compound, symmetry, functional, net magnetic moment [μB/atom]
La2Nb2O7Br2, "P42/m, No. 84", r2SCAN, 0.00